Computed values

B3LYP-D4/C-PCM with no outer waters run on aqueous-phase [Hf(C6H4O2)2(H2O)3], distorted pentagonal bipyramidal, singlet, ligand bound by 4 phenolic O; ligand, in any protonation state: catecholate finished: O-H bond length of the most positive H = 0.972 Å, zero-point energy = 647.0 kJ/mol, coordination number of Hf = 7
HISS + transition-state theory with a kT/h prefactor run on Ge dangling bond backed by two Si and one Ge near the interface of SiO2 on relaxed Si0.5Ge0.5(001), 0.5 Å into the Si0.5Ge0.5 from interface 2, total charge 0, reaction: Ge-H + H2O → Ge-OH + H2 (remark: one path at one site in one model; the products have a lower arrangement; not checked against measurements) finished: log10 of the zero-point-corrected reverse rate per second (at 125 °C) = -2.3, log10 of the zero-point-corrected reverse rate per second (at 400 °C) = 4.1
r2SCAN run on TiSi2 in Fddd, No. 70, suspended (001)-oriented film, 2.98 nm in thickness,, with a the shortest axis and c the longest, 14 atomic layers, with 5.1 H atoms/nm² adsorbed in an ordered layer on the top face finished: relaxed interlayer spacing (layers 1 and 2 from the top) = 2.133 Å, relaxed interlayer spacing (layers 2 and 3 from the top) = 2.142 Å, relaxed interlayer spacing (layers 3 and 4 from the top) = 2.131 Å
harmonic transition-state theory on r2SCAN+rVV10//rev-vdW-DF2 run on the reaction MoCp2Cl2* → Mo(cyclo[CCHCHCHCH])CpCl2* + H* on Mo(110) precovered with 11.4 H per nm², 1.75 nm² cell (remark: the same calculation in rev-vdW-DF2 missed its lab check on clean surfaces' barriers; any barrier to entering the layer is left out; may be too fast, as any rise to the separated fragments isn't counted) finished: log10 of the reaction probability per collision from the gas (300 °C, if the layer doesn't block it) = 0.0